Computed values

Calculations on CSc$_{2}$ (P$\bar{3}$m1, trigonal) with SOGGA yield a theoretical VBM–CBM gap of 0.00 eV.